Simulation summary

Compound, Case, Functional, Remark, Reaction enthalpy at 298 K [eV]
the reaction Rh(CH2CHCHCH2)Cp(g) + 15/2 H2(g) → Rh(s) + CH2CHCHCH2(g) + 5 CH4(g), -, CCSD(T) with measured sublimation enthalpies, -, -5.36
reaction Ir(acac)(CO)2(g) + 27/4 O2(g) → Ir(s) + 7 CO2(g) + 7/2 H2O(g), acac: acetylacetonate, ωB97M(2) with measured sublimation enthalpies, the same calculation in ωB97M-V missed its lab check, -29.27
reaction Cu(P(CH3)3)Cp(g) + 1/6 (CH3)3CNH2(g) → Cu(s) + CpH(g) + P(CH3)3(g) + 1/6 CH3CCH(g) + 1/6 HCN(g), -, CCSD(T) with measured sublimation enthalpies, -, 1.02
reaction ScCp3(g) + 63/5 Al(CH3)2Cl(g) → Al3Sc(s) + 33/10 AlCp(g) + 63/10 Al(CH3)Cl2(g) + 3/2 H2(g) + 87/5 CH3(g), -, ωB97M(2) with measured sublimation enthalpies and rev-vdW-DF2's formation energy of the solid, the same calculation in ωB97M-V missed its lab check, 36.11